Simulation summary

We ran vdW-DF-cx on PtRh (R3̄m) and found that its volume per atom is 14.4 Å³/atom. When Zr3SnO8 (P-43m) is calculated with r²SCAN, the volume per atom is 11.2 Å³/atom.